Compound	Symmetry	Method	Rigidity modulus [GPa]	Elastic modulus [GPa]	Poisson ratio (ν)	Volumetric mass density [g/cc]	Bulk modulus B [GPa]	A_U	lab value
MgVP2O7	C2	r²SCAN+U	70.7	180	0.27	3.44	130	0.81	-
PdCu5Zn4	No. 12	r2SCAN	43.3	118	0.36	9.03	142	2.9	-
LaPd6Si4	No. 187	r2SCAN	53.2	144	0.35	8.52	165	0.01	-
Ba3InHf2O9	No. 164	r2SCAN	78.8	200	0.27	7.66	145	0.09	-
ordered Ga0.875Al0.125Sb	No. 216	r²SCAN+rVV10	34.5	85.9	0.25	5.42	56.1	0.43	-
C9H8AgN5O3S2	No. 4	r²SCAN+rVV10	5.5	14.9	0.35	2.25	15.9	0.94	-
CaGe2F6	No. 15	r2SCAN	4.6	10.7	0.16	2.78	3.7	14	-
BaMg2Pt2	No. 139	r2SCAN	29.4	77.3	0.32	8.41	69.4	0.11	-
beta-selenium dioxide	No. 26	r²SCAN+rVV10	17.7	44.6	0.26	4.41	26.4	2.8	SeO2 (selenolite, P42/mbc): density = 4.162 g/cm³
Hf2NiPd3Al2	No. 156	r2SCAN	60.1	161	0.34	10.1	166	0.13	-
Nb2AuC	No. 166	r2SCAN	88.5	232	0.31	10.9	200	0.71	-
Sr2InTiS5	Cmc21	r2SCAN	28.3	71.1	0.26	3.95	48.6	0.26	-
Sb4O7	P-1	r2SCAN	40.6	96.2	0.19	6.08	44.8	1.3	-
HoNi2P2	No. 139	r2SCAN	92.8	234	0.26	8.32	162	0.30	-
Sr5AuZn2	I4/mcm	r2SCAN	11.3	29.3	0.30	4.60	25.0	0.01	-
MnSnF6	No. 148	r²SCAN+U	20.4	43.3	0.06	4.13	11.9	5.5	density = 3.98 g/cm³ (LiSbF6 type, pycnometry)